Calculated properties

According to PET-MAD-S 1.6 (machine-learned potential), B3Al4As6Sb (space group Imm2) has a G_Hill of 57.42 GPa, a modulus of elasticity (Hill average) of 140.2 GPa, a ν_VRH of 0.221, a Vickers hardness (empirical model) of 8.671 GPa, a longitudinal sound speed in the polycrystalline material of 6.077 km s⁻¹ and a transverse acoustic velocity v_T in polycrystalline form of 3.637 km s⁻¹. At the PET-OMat-S (machine-learned potential) level, NiLaLi2 (space group Cmcm) (remark: doubtful: it relaxed to a cell whose proportions differ from the given one's by over 8%) shows a G_Hill of 15.02 GPa, a modulus of elasticity (Hill average) of 39.22 GPa, a ν_VRH of 0.306, a longitudinal sound speed in the polycrystalline material of 3.527 km s⁻¹, a transverse acoustic velocity v_T in polycrystalline form of 1.866 km s⁻¹ and a Debye temperature derived from elastic moduli of 227.4 K. According to PBEsol, CsRbPtH4 (space group I-4m2) has a G_Hill of 5.76 GPa, a modulus of elasticity (Hill average) of 15.23 GPa, a C11 of 17.81 GPa, a C12 of 11.11 GPa and a C13 of 11.13 GPa. According to PBEsol, KAgCl3 (space group C2/c) has a G_Hill of 5.83 GPa, a modulus of elasticity (Hill average) of 15.40 GPa, an energy difference ΔE with respect to the R-3c phase of 38.30 meV/atom, a ν_VRH of 0.321, a longitudinal sound speed in the polycrystalline material of 2.698 km s⁻¹ and a transverse acoustic velocity v_T in polycrystalline form of 1.386 km s⁻¹. At the PET-MAD-S 1.6 (machine-learned potential) level, LaGe (space group Cmcm) shows a G_Hill of 21.59 GPa, a modulus of elasticity (Hill average) of 57.47 GPa, a ν_VRH of 0.331, a longitudinal sound speed in the polycrystalline material of 3.605 km s⁻¹, a transverse acoustic velocity v_T in polycrystalline form of 1.812 km s⁻¹ and a Debye temperature derived from elastic moduli of 202.4 K. At the PET-MAD-S 1.6 (machine-learned potential) level, AlAgRu3Ta3 (space group Pmm2) shows a G_Hill of 51.69 GPa, a modulus of elasticity (Hill average) of 142.1 GPa, a ν_VRH of 0.375, a longitudinal sound speed in the polycrystalline material of 4.466 km s⁻¹, a transverse acoustic velocity v_T in polycrystalline form of 1.999 km s⁻¹ and a Debye temperature derived from elastic moduli of 267.9 K. According to PET-OMAD-S (machine-learned potential), PtCd8 (space group I4/mmm) (remark: doubtful: the cell is unstable against strain in DFT) has a G_Hill of 13.16 GPa, a modulus of elasticity (Hill average) of 37.48 GPa, a C11 of 97.35 GPa, a C12 of 83.26 GPa, a C13 of 70.99 GPa and a C33 of 98.86 GPa. According to SevenNet-0 (machine-learned potential), Ni12CoFe3 (space group P4/mmm) has a G_Hill of 58.02 GPa, a modulus of elasticity (Hill average) of 157.0 GPa, a C11 of 225.9 GPa, a C12 of 155.7 GPa, a C13 of 155.5 GPa and a C33 of 221.7 GPa. According to SevenNet-l3i5 (machine-learned potential), VNiSi (space group Pnma) has a G_Hill of 63.37 GPa, a modulus of elasticity (Hill average) of 171.7 GPa, a ν_VRH of 0.355, a longitudinal sound speed in the polycrystalline material of 6.720 km s⁻¹, a transverse acoustic velocity v_T in polycrystalline form of 3.187 km s⁻¹ and a Debye temperature derived from elastic moduli of 463.5 K. At the MACE-MPA-0 (machine-learned potential) level, Fe2Ca3O5I2 (space group I4/mmm) shows a G_Hill of 23.21 GPa, a modulus of elasticity (Hill average) of 60.07 GPa, a C11 of 113.2 GPa, a C12 of 70.45 GPa, a C13 of 20.04 GPa and a C33 of 51.45 GPa. At the SevenNet-0 (machine-learned potential) level, Mn3Se4 (space group Fd-3m) (remark: not the ground state) shows a G_Hill of 20.29 GPa, a modulus of elasticity (Hill average) of 53.63 GPa, a C11 of 70.02 GPa, a C12 of 40.26 GPa, a C44 of 24.97 GPa and a ν_VRH of 0.322. According to PET-MAD-S 1.6 (machine-learned potential), Ta6C3N (space group R3) has a G_Hill of 103.8 GPa, a modulus of elasticity (Hill average) of 271.4 GPa, a C11 of 354.9 GPa, a C12 of 154.7 GPa, a C13 of 183.2 GPa and a C33 of 363.1 GPa. At the PET-OMat-S (machine-learned potential) level, IrTa9 (space group C2/m) shows a G_Hill of 55.70 GPa, a modulus of elasticity (Hill average) of 153.1 GPa, a ν_VRH of 0.374, a longitudinal sound speed in the polycrystalline material of 4.036 km s⁻¹, a transverse acoustic velocity v_T in polycrystalline form of 1.809 km s⁻¹ and a Debye temperature derived from elastic moduli of 232.8 K. At the PBEsol level, Ba3GeO5 (space group P-43m) shows a G_Hill of 24.67 GPa, a modulus of elasticity (Hill average) of 66.97 GPa, a C11 of 101.8 GPa, a C12 of 66.47 GPa and a C44 of 30.83 GPa. According to r2SCAN, SiGe (space group P-4m2) has a G_Hill of 62.77 GPa, a modulus of elasticity (Hill average) of 151.0 GPa, a C11 of 176.9 GPa, a C12 of 24.73 GPa and a C13 of 52.95 GPa. According to PBEsol, Ni2TiZrSi2 (space group R3m) (on the lattice of ZrTiPt2Si2) has a G_Hill of 61.03 GPa, a modulus of elasticity (Hill average) of 143.7 GPa, a C11 of 159.5 GPa, a C12 of 31.03 GPa and a C13 of 33.36 GPa. At the SevenNet-0 (machine-learned potential) level, Sc2IrCoGa4 (space group Amm2) shows a G_Hill of 27.50 GPa, a modulus of elasticity (Hill average) of 76.66 GPa, a ν_VRH of 0.394, a longitudinal sound speed in the polycrystalline material of 4.466 km s⁻¹, a transverse acoustic velocity v_T in polycrystalline form of 1.869 km s⁻¹ and a Debye temperature derived from elastic moduli of 248.0 K. At the PET-MAD-S 1.6 (machine-learned potential) level, Nb2Ge (space group I4/mmm) shows a G_Hill of 63.58 GPa, a modulus of elasticity (Hill average) of 168.6 GPa, a C11 of 235.9 GPa, a C12 of 146.7 GPa, a C13 of 97.65 GPa and a C33 of 293.2 GPa. At the SevenNet-l3i5 (machine-learned potential) level, AgKRbSb (space group P-6m2) shows a G_Hill of 7.40 GPa, a modulus of elasticity (Hill average) of 19.63 GPa, a C11 of 26.77 GPa, a C12 of 15.92 GPa, a C13 of 14.62 GPa and a C33 of 25.69 GPa. According to SevenNet-l3i5 (machine-learned potential), Cu2SrBaSe2F2 (space group P4mm) has a G_Hill of 18.85 GPa, a modulus of elasticity (Hill average) of 51.06 GPa, a C11 of 102.2 GPa, a C12 of 30.47 GPa, a C13 of 45.51 GPa and a C33 of 79.54 GPa. At the PET-OMat-S (machine-learned potential) level, Pb2Nb3Ti3 (space group R32) shows a G_Hill of 23.47 GPa, a modulus of elasticity (Hill average) of 66.04 GPa, a C11 of 151.1 GPa, a C12 of 101.8 GPa, a C13 of 106.8 GPa and a C33 of 132.3 GPa. According to EAM (force field), Al8Cu (space group I4/mmm) has a G_Hill of 33.55 GPa, a modulus of elasticity (Hill average) of 89.41 GPa, a C11 of 136.1 GPa, a C12 of 58.56 GPa, a C13 of 71.55 GPa and a C33 of 125.6 GPa. At the MACE-MPA-0 (machine-learned potential) level, Ag2Co4WTi (space group P-4m2) shows a G_Hill of 60.57 GPa, a modulus of elasticity (Hill average) of 162.3 GPa, a C11 of 223.2 GPa, a C12 of 177.9 GPa, a C13 of 127.5 GPa and a C33 of 218.1 GPa. According to MACE-MPA-0 (machine-learned potential), Zr2FeRh (space group Cmmm) has a G_Hill of 43.38 GPa, a modulus of elasticity (Hill average) of 117.9 GPa, a ν_VRH of 0.359, a longitudinal sound speed in the polycrystalline material of 4.874 km s⁻¹, a transverse acoustic velocity v_T in polycrystalline form of 2.283 km s⁻¹ and a Debye temperature derived from elastic moduli of 297.5 K.